Computed values

Task: estimate the HISS result for a silicon divacancy (V_Si–V_Si) in 4H-silicon carbide (Si_h–Si_k site pair, M(q = -2) = 6 μ_B, M(q = -3) = 5 μ_B, metastable state for q = -2 and for q = -3) (remark: the same atoms are lower as another defect; the pair isn't bound at some charges; such values missed their lab check).
Answer: relaxation energy (charge -2, from the geometry of charge -3) 0.39 eV, Huang Rhys factor (charge -2, from the geometry of charge -3) 5.7, effective phonon energy (charge -2, along the -2/-3 configuration coordinate) 61 meV, relaxation energy (charge -3, from the geometry of charge -2) 0.42 eV, Huang Rhys factor (charge -3, from the geometry of charge -2) 5.6 and effective phonon energy (charge -3, along the -2/-3 configuration coordinate) 68 meV

Q: What does a collision-limit estimate on PBE0-D3(BJ) give for the gas-phase reaction P(SiH3)Cl2 → PCl2 + SiH3 (remark: not checked against measurements)?
A: The log10 of an upper bound on the high-pressure rate constant in s⁻¹ (200 °C) is -8.8, the log10 of an upper bound on the high-pressure rate constant in s⁻¹ (300 °C) is -4.2 and the log10 of an upper bound on the high-pressure rate constant in s⁻¹ (400 °C) is -0.9.

Task: estimate the r²SCAN+rVV10 result for the ligand transfer F* + Sn(acac)2 → acac* + SnF(acac), which hands acac to a top In atom (originally bonded to 3 O and 3 F) on F-terminated bixbyite In₂O₃(111) (3.4 F nm⁻²) (1.78 nm² slab cell) (remark: the product has a lower form).
Answer: zero-point correction to the reaction energy (from the separated reactants to the separated products) 0.00 eV

Q: What does PBEsol on r²SCAN geometries give for a single interstitial Ge atom in a-SiO₂ (ensemble mean over amorphous models, lowest-energy site in each) (remark: not checked against measurements; a learned potential made the glass)?
A: The transition level above valence band (+2/+1) is 2.14 eV and the transition level above valence band (+1/0) is 2.52 eV.

Task: estimate the DFT-HSE06 result for interstitial W in ferroelectric LiTaO3 in R3c (with the pure elements as reservoirs) (remark: a lower state may be missing; the guest may have taken a host atom's site; a hybrid suits this metal reservoir poorly; not checked against measurements).
Answer: formation energy with Fermi level at valence band top (charge +5) -14.97 eV, formation energy with Fermi level at valence band top (charge +4) -11.59 eV, formation energy with Fermi level at valence band top (charge +3) -7.73 eV and formation energy with Fermi level at valence band top (charge +2) -3.50 eV

Q: What does r²SCAN+rVV10 with PBEsol's Born charges and ε∞ give for perovskite LaAlO3 (stress-free, space group Imma, pseudocubic axes a ≤ b ≤ c, single domain at 0 K and fixed strain) (remark: its symmetry isn't settled)?
A: The static permittivity along a is 26.0, the static permittivity along b is 26.4 and the static permittivity along c is 26.4.

Q: What does r²SCAN+rVV10 give for the reaction GeH4(g) → GeH3* + H* (dissociative adsorption) at the two atoms of one dimer (bare Si and bare Si) on clean Si0.75Ge0.25(001)-2×1 (2.41 nm² cell) (remark: one random arrangement of the alloy)?
A: The Ge-Si distance at the transition state (a bond that the reaction forms) is 2.95 Å, the H-Si distance at the transition state (a bond that the reaction forms) is 1.59 Å, the Ge-H distance at the transition state (a bond that the reaction breaks) is 1.82 Å and the lower bound on the transition state's imaginary frequency is 220 cm-1.

Task: estimate the r²SCAN on r²SCAN+rVV10 geometries result for a surface Rh atom (bonded to 9 Rh, and to Cl of the adsorbate; level with the adsorbate-free surface's top heavy atom; one of 6 alike) beside the adsorbed product of the step MoO2Cl* → MoO2* + Cl* (earlier: MoO2Cl2 dissociates at its bond to Cl) on adsorbate-free Rh (111) facet (adsorbate coverage of 1.01 per nm²) (remark: the product may have lower forms).
Answer: Bader charge of Rh (ground state) 0.09 e, Bader charge of Rh (with the core hole, counting its charge) -0.04 e and range of the initial-state Rh 3d5/2 shifts over the like atoms (highest less lowest) 0.10 eV